Simulation summary

Within RPBE on r²SCAN geometries, the recoil ejection of Cl from the surface of Cl-substituted monolayer MoS2 (1.4 Cl per nm² on S sites) (outward normal impulse on an outermost chlorine atom bound to the surface via 3 molybdenum neighbors, 1.40 nm² simulation cell at 0 K) (remark: not checked against measurements) is found to have an E_removal (neutral Cl to infinite separation, unrelaxed) of 2.41 eV.